Calculated properties

According to r2SCAN+rVV10, a CuInP2S6-type monolayer of AgScP2S6 (relaxed from a polar start, dipole pointing up) (remark: this method missed its lab check; it has no polar well) has a Δz of the mobile cation above the central plane of 0.003 angstrom.